Q: What does r2SCAN meta-GGA give for the (100) surface plane of BaHAt (P4/nmm) (9.4 Å film)?
A: The surface formation energy is 0.37 J m⁻².